Calculated properties

Task: estimate the r2SCAN meta-GGA result for niobium gallium carbide MAX phase in P6_3/mmc.
Answer: equilibrium crystal shape (ECS) elongation 1.22, particle flatness (Wulff model) 1, relative area of the most exposed facet family in the Wulff construction 48 %, area-weighted mean surface energy from the Wulff construction 2.25 J/m^2, formation energy ΔEf for a 5 nm crystallite -0.345 eV/atom and sphericity of the Wulff shape 0.94

Task: estimate the r²SCAN+rVV10 result for B4 Os1 Y1 in Pbam.
Answer: mass per unit volume 8.79 g cm⁻³, energy relative to the most stable decomposition products -29 meV atom⁻¹, cohesion energy 7.00 eV/atom and density of states at the Fermi level 0.14 per eV per atom

Task: estimate the r2SCAN meta-GGA result for dilute-limit Mg incorporation in Rh1 Ru5 in Cm.
Answer: solution energy of Mg 0.25 eV, magnesium solution energy E_sol at saturation 1.27 eV and volume change per Mg solute atom 2.4 Å³

Q: What does r2SCAN meta-GGA give for MoFe31Pd32 in I4/mmm?
A: The ΔHf is -0.11 eV/atom.